Calculated properties

r2SCAN+rVV10 run on Ba3AsS in P2_1/m finished: mean atoms-in-molecules (AIM) basin volume for Ba = 36.6 Å³, mean atoms-in-molecules (AIM) basin volume for As = 47.1 Å³, mean atoms-in-molecules (AIM) basin volume for S = 38.1 Å³
r²SCAN run on Ca2Ag5Zn4 in Fmmm finished: reflectivity (450 nm) = 66 %, reflectivity (550 nm) = 77 %, reflectivity (633 nm) = 79 %, reflectivity (650 nm) = 78 %
r2SCAN+U+rVV10 run on Co2(SeO3)Cl2 in P2_1/m finished: conduction-band mass along the layers = 15 mₑ, DOS effective mass md* of the conduction band = 17 mₑ, 300 K effective density of conduction-band states NC = 1.8e+21 per cm³, ΔE to next CB (same spin) = 0.00 eV, mh* = 14 mₑ, in-plane effective mass of holes = 14 mₑ
r2SCAN+U run on ZrTiF6 in R-3m finished: E above hull = 34 meV/atom, crystallographic density Dx = 2.98 g/cm3